Computed values

Compound; Space group; Case; Theory; Remark; Result
ZB GaAs; -; Pt replacing Ga, energetically preferred configuration in each charge state; HSE; the spin is unsure; elastic dipole P at charge 0, with P_ij = P δ_ij (positive for expansion of the host) -0.1 eV
Co; Fm-3m; Ag on Co's site; GGA-PBEsol; the same calculation in RPBE missed its lab check; diagonal component of the isotropic elastic dipole tensor, P_11 = P_22 = P_33 (positive for lattice expansion) 9.4 eV
zinc-blende InP; -; Cr replacing In, energetically preferred configuration in each charge state; HSE; -; elastic dipole P at charge +1, Fermi level at the valence band maximum, with P_ij = P δ_ij (positive for expansion of the host) -5.0 eV
MgO; Fm-3m; F on O's site next to Ti on Mg's site, in its lowest form at each charge; HSE; "the supercell may bias an open shell's anisotropy; not checked against measurements"; elastic dipole P at charge +1, Fermi level at the valence band maximum, with P_ij = P δ_ij (positive for expansion of the host) 5.7 eV
diamond-cubic Ge; -; substitutional Nb atom, energetically preferred configuration in each charge state; r²SCAN; -; elastic dipole P at charge -1, Fermi level at the valence band maximum, with P_ij = P δ_ij (positive for expansion of the host) 4.7 eV
ferrite (Fe); -; substitutional Y atom; RPBE; this method missed its lab check; diagonal component of the isotropic elastic dipole tensor, P_11 = P_22 = P_33 (positive for lattice expansion) 17.0 eV
zinc-blende CdTe; F-43m; Cl on Te's site, in its lowest form at each charge; r²SCAN; not checked against measurements; elastic dipole P at charge +1, Fermi level at the valence band maximum, with P_ij = P δ_ij (positive for expansion of the host) -0.5 eV
rock-salt TaC; Fm-3m, cubic; Pd replacing Ta; GGA-PBEsol; not checked against measurements; diagonal component of the isotropic elastic dipole tensor, P_11 = P_22 = P_33 (positive for lattice expansion) 2.2 eV